DFT results

Compound & Space group & Case & Method & Result & observed \\
\hline
MgCd$_3$Sn$_2$O$_8$ & Imm2, #44 & antimony-on-tin substitution, 1 in every 4 substituted & r2SCAN meta-GGA & lattice parameter a 6.361 Å; lattice parameter b 6.439 Å; lattice parameter c 9.318 Å; average of the 6 shortest interatomic distances from the doping site 2.054 Å; relative change in volume per atom 1.217 % & - \\
ScMnFe$_2$C & P4/mmm, #123 & boron-on-carbon substitution, 1 in every 8 substituted & DFT (PBEsol) & lattice parameter a 3.817 Å; lattice parameter c 3.801 Å; average of the 6 shortest interatomic distances from the doping site 1.953 Å; relative change in volume per atom 0.717 % & - \\
chalcopyrite ZnSnAs2 & I-42d & - & DFT (PBEsol) & lattice parameter a 5.837 Å; lattice parameter c 11.76 Å & a = 5.851, c = 11.704 Å (chalcopyrite, 298 K) \\
InAlPSb & Cc, #9 & tin-on-antimony substitution, 1 in every 8 substituted & r2SCAN meta-GGA & lattice parameter a 8.535 Å; lattice parameter b 8.566 Å; lattice parameter c 7.255 Å; average of the 4 shortest interatomic distances from the doping site 2.731 Å; relative change in volume per atom 0.210 % & - \\